[PBEsol] Bi/K co-doped perovskite BaTiO3 (1 Bi_Ba + 1 K_Ba per 8 f.u.), single-domain Cm phase, lowest-energy configuration sampled, clamped at its stress-free lattice, 0 K, pseudocubic axes ordered a ≤ b ≤ c (remark: the same calculation in r2SCAN+rVV10 missed its lab check; a very soft mode makes the permittivity uncertain along one axis; functionals give different space groups; the cell is polar, so this may be a frozen ferroelectric's response): minimum eigenvalue of the total (electronic + ionic) dielectric tensor = 21.6, intermediate principal static dielectric constant = 540, largest principal static dielectric constant = 570